| Formula | Symmetry | System | Method | Result | measured |
|---|---|---|---|---|---|
| SiC | Pbam | (041) face | DFT (r2SCAN) | surface formation energy 2.66 J m-2 | SiC (hexagonal, P63mc): mean surface energy 3 J/m² |
| InSiAsO6 | P312 | - | r2SCAN+rVV10 | calculated density 5.86 g/cc; formation energy with respect to competing phases 6 meV/atom; E_coh per atom 5.19 eV per atom | - |